Crystal & Case & Theory & Remark & Result \\
\hline
clean Ru(0001) & reaction HfCp2Cl2 → Hf(C5H5)2Cl* + Cl* (HfCp2Cl2 = dichlorobis(cyclopentadienyl)hafnium) at a full inhibitor layer of bis(dimethylamino)dimethylsilane (bound by SiMe2(NMe2)2 → SiC6H17N2* + ½ H2; 1.9 per nm²), 1.57 nm² cell & r2SCAN+rVV10 & an unconfirmed saddle; its electronic state is in doubt; the inhibitors move aside, over an unknown barrier & reacting Hf-Cl distance at the transition state 3.54 Å; reacting Cl-Ru distance at the transition state 2.57 Å \\
clean Mo(110) & reaction Mo(C6H6)2 → C12H11Mo* + H* (by C-H scission), 1.12 nm² cell & optB88-vdW//r2SCAN+rVV10 & not checked against measurements; a structure isn't fully relaxed & reaction energy (from the separated reactants to the adsorbed products, with the surface annealed) -3.68 eV \\